DFT results

CrFe (P4/mmm), 3 + 3 superlattice by SevenNet-0 (machine-learned potential) -> volume 11.7 Å^3/atom
ordered Hf0.5Ti0.5PdCdZn (Pmm2), 2/2 SL by GGA-PBEsol -> mean Hf–neighbor distance (12 nearest neighbors) 2.914 Å
ordered Ba0.5Sr0.5PtAs (P-6m2), 2/2 SL by LDA -> E_form -1.01 eV atom⁻¹
ordered In0.25Al0.75As0.5P0.5 (Amm2), 1/1 SL by GFN1-xTB (tight binding) -> volume 22.6 Å^3/atom
SnSb2Se2Te2, free-standing 2D crystal, 2L, θ = 180°, Te atop Sn by PBE+D3(BJ) -> length of lattice vector a 4.167 Å, average nearest-neighbor distance 2.923 Å, vertical height h between the lowest and highest atoms 24.15 Å, spacing d between monolayer centers in the bilayer 13.54 Å
TaMo (P4/nmm), 2/2 SL by PET-MAD-S 1.6 (machine-learned potential) -> volume 16.8 Å^3/atom
CoPt2Ni (Pmmm) by PET-OMat-S (machine-learned potential) -> polycrystalline shear modulus in the Voigt-Reuss-Hill approximation 94.02 GPa, modulus of elasticity (Hill average) 242.0 GPa, maximum phonon frequency at Γ (simulation cell) 224.7 cm-1, Poisson's ratio from the Hill-averaged bulk and shear moduli 0.287, polycrystalline longitudinal elastic wave velocity vl 4.469 km/s, polycrystalline transverse sound velocity 2.442 km/s
YTaSiGe (Pc), 2/2 SL by GGA-PBEsol -> E_form -0.54 eV atom⁻¹
Cs2CdPbBr6 (P4/mmm), 2/2 SL by GGA-PBEsol -> volume 37.0 Å^3/atom
ZrTiWN3 (P3m1) by r²SCAN -> density of states within about 0.4 eV of the Fermi energy 0.449 states/eV per atom
InTe, sheet, two layers, parallel, Te over Te by PBE+D3(BJ) -> VBM depth below vacuum 5.17 eV
VGeO4 (Cmmm), 1 + 1 superlattice by GGA-PBEsol -> E_form -2.10 eV atom⁻¹
Al3SbAs2 (P3m1) by r²SCAN (remark: doubtful: it includes the strain energy of another functional's geometry) -> E_form -0.47 eV atom⁻¹
SnSe2, free-standing 2D crystal by r²SCAN -> VBM depth below vacuum 6.34 eV
γ-TiAl (P4/mmm), 1/1 SL by GGA-PBEsol -> ρ × λ parallel to the c axis 10.15 10⁻¹⁶ Ω m²
PdCuSnBi (P3m1) by r2SCAN+rVV10 -> volume 20.5 Å^3/atom
Ir4NiCu3 (P2) by MACE-MPA-0 (machine-learned potential) -> volume 13.2 Å^3/atom
CaH2 (Fm-3m) by GGA-PBEsol -> calculated electronic band gap 0.00 eV
CdHgZn2Se4 (P3m1), 1 + 1 superlattice by GGA-PBE -> E_form -0.53 eV atom⁻¹
ordered PbHf0.5Zr0.5O3 (P4mm), 2/2 SL by HSE06@PBE (remark: doubtful: the step to a band edge, which was taken from another method's bands, may not hold here) -> calculated electronic band gap 3.37 eV
ordered CsI0.5Br0.5 (P4/mmm), 1/1 SL by B3LYP -> calculated electronic band gap 5.48 eV
TaNb3BiAsP2 (Pm), 2/2 SL by GGA-PBEsol -> mean As–neighbor distance (6 nearest neighbors) 2.598 Å, mean Bi–neighbor distance (6 nearest neighbors) 2.798 Å
PbSb2Te4, free-standing 2D crystal, parallel-stacked bilayer with Te directly above non-interfacial Te by rev-vdW-DF2 -> length of lattice vector a 4.375 Å, average nearest-neighbor distance 3.102 Å, vertical height h between the lowest and highest atoms 25.21 Å, spacing d between monolayer centers in the bilayer 13.97 Å
SbAsSSeI2 (P2_1), 2/2 SL by PBE+D3(BJ) -> density 5.424 g/cm³, average nearest-neighbor distance 2.639 Å, length of lattice vector a 7.968 Å, b-axis lattice constant 10.20 Å, cell parameter along the c axis 8.461 Å, angle between the a and c axes of the conventional cell 90.86 °
MgCdSe2 (P3m1) by MACE-MPA-0+D3(BJ) (machine-learned potential) -> volume 27.6 Å^3/atom
cubic CsPbF3 (Pm-3m) by PW91 (remark: doubtful: it includes the strain energy of another functional's geometry) -> E_form -2.53 eV atom⁻¹
InSe, free-standing 2D crystal, 2L, θ = 180°, Se atop In by MACE-MPA-0+D3(BJ) (machine-learned potential) -> adhesion energy between the two layers 0.293 J/m2
ordered Mg0.5Zn0.5SnO3 (Pm), 2/2 SL by SevenNet-0+D3(BJ) (machine-learned potential) -> volume 12.0 Å^3/atom
ordered HfSi0.5Ge0.5O4 (Cmmm), 2/2 SL by GGA-PBEsol -> E_form -2.85 eV atom⁻¹
Mg2AuAgZnCd (P-6m2), 1/1 SL by GGA-PBE -> density of states within about 0.4 eV of the Fermi energy 0.274 states/eV per atom
ZnCNi3 (Pm-3m) by GGA-PBE -> E_form -0.08 eV atom⁻¹
MnCuCdAl (P4mm) by SevenNet-l3i5 (machine-learned potential) -> volume 14.9 Å^3/atom